D022 tantalum trialuminide
functional: EAM (force field)
remark: without LO-TO splitting
highest phonon wavenumber at q = 0 (without LO–TO splitting): 277 cm^-1